At the HISS+SOC level, the (010) surface of TiTa2Mo intermetallic [Immm] (4.6 Å slab) shows a theoretical bandgap energy of 0.00 eV.